Computed values

FeVF8 (C2/m, #12) by r²SCAN+rVV10 → mass per unit volume 2.99 g cm⁻³, energy above the convex hull of competing phases 16 meV atom⁻¹, cohesion energy 4.51 eV atom⁻¹
RbFe2O4 (C2/m, #12) by r²SCAN+U → mass per unit volume 4.25 g cm⁻³, energy above the convex hull of competing phases 85 meV atom⁻¹, DOS at the Fermi level 0.37 per eV per atom
PdTeBr8 (C2/m, #12) by r²SCAN+rVV10 → enthalpy of formation -0.3 eV atom⁻¹
TiV2Cl6 (Pnn2, #34) by r²SCAN+U+rVV10 → mass per unit volume 3.09 g cm⁻³, energy above the convex hull of competing phases 64 meV atom⁻¹
Gd2RhPd3Sn2 (P-4m2, #115) by DFT (PBE) → enthalpy of formation -0.8 eV atom⁻¹
RbVO3 (rubidium metavanadate) (P4mm, #99) by r²SCAN+rVV10 → enthalpy of formation -2.5 eV atom⁻¹
CoZn3 (Pm-3m, #221) by DFT (r2SCAN) → energy of the lowest non-ferromagnetic order relative to the ferromagnetic state -9 meV per magnetic atom
Ta2CoRu (Fm-3m, #225) by DFT (r2SCAN) → bulk elastic modulus 238 GPa
LiCoFeO3 (C2/m) by r²SCAN+U → site magnetic moment (max.) 3.97 μ_B
BaLa2ThSe6 (Pmc21, #26) by r²SCAN+rVV10 → enthalpy of formation -2.3 eV atom⁻¹
ScNbO3(TeO3) (P3, #143) by hybrid DFT (HSE06) → computed VBM–CBM gap 3.8 eV
Li4PrZnSb3 (R3m, #160) by DFT (r2SCAN) (remark: 4f moments left out) → magnetization M 0.0 μB/atom
KMnCl2F2 (P4/mmm, #123) by r²SCAN+U → average volume per atom 20 Å³/atom
Ba2AuN (Fd-3m, #227) by r²SCAN+rVV10 → mass per unit volume 7.25 g cm⁻³, energy above the convex hull of competing phases 102 meV atom⁻¹, cohesion energy 3.89 eV atom⁻¹
beta-cristobalite AlPO4 (F-43m) by hybrid DFT (HSE06) → computed direct band gap 7.13 eV
Rb2NaP (P63/mmc, #194) by hybrid DFT (HSE06) → computed direct band gap 0.83 eV, mass per unit volume 2.73 g cm⁻³
Co2O3 (Pbcn) by r²SCAN+U → average volume per atom 8 Å³/atom
YPt2Si (Cmcm) by DFT (PBE) → average volume per atom 19 Å³/atom
marcasite-type FeP2 (Pnnm) by hybrid DFT (HSE06) → computed VBM–CBM gap 1.6 eV [observed: band gap 0.4 eV (C18)]
PbSnF6 (R-3) by DFT (r2SCAN) → mass per unit volume 6.78 g cm⁻³, cohesion energy 4.10 eV atom⁻¹
Ba2Mn2P2O (R-3m, #166) by hybrid DFT (HSE06) → Eg (HSE06) 0.53 eV
FeReO4 (P-1) by DFT (r2SCAN) → site magnetic moment (max.) 3.54 μ_B, magnetization 0.00 T, energy of the lowest non-ferromagnetic order relative to the ferromagnetic state -173.1 meV per magnetic atom
GaTeBr (P21/c, #14) by DFT (PBE) → mass per unit volume 4.15 g cm⁻³, cohesion energy 2.73 eV atom⁻¹ [observed: GaTeBr (phase not stated): density 4.83 g/cm³]
Li4Ni3H12 (Im-3m, #229) by DFT (r2SCAN) → magnetization M 0.0 μB/atom
V3F8 (P2/m, #10) by r²SCAN+rVV10 → magnetization M 0.6 μB/atom
cubic perovskite RbVF3 by r²SCAN+U+rVV10 → magnetization M 0.0 μB/atom
LiCdF3 (Pnma) by DFT (r2SCAN) → average volume per atom 12 Å³/atom
K2Mn2CrS4 (Ibam, #72), transition: Néel by PBE force theorem, Monte Carlo → Néel temperature from the magnetic force theorem 401 K
K2S2O7 (C2) by DFT (r2SCAN) → mass per unit volume 2.32 g cm⁻³, energy above the convex hull of competing phases 22 meV atom⁻¹, cohesion energy 4.26 eV atom⁻¹ [observed: K2S2O7 (C2/c): density 2.512 g/cm³ (298 K)]
BaRu2Si2 (I4/mmm, #139) by DFT (r2SCAN) → mass per unit volume 6.35 g cm⁻³, cohesion energy 5.48 eV atom⁻¹, DOS at the Fermi level 0.33 per eV per atom
MgV2O5 (Cmcm), bands: r2scan by constrained RPA (on r²SCAN's bands without spin) → cRPA Hubbard U for the frontier d bands 3.5 eV, cRPA U/W ratio of the frontier d bands 3.30, ratio of the intersite electron-transfer energy cost to the hopping-induced orbital broadening 3.57
BiHgS2Cl (C2/m, #12) by hybrid DFT (HSE06) → computed VBM–CBM gap 2.5 eV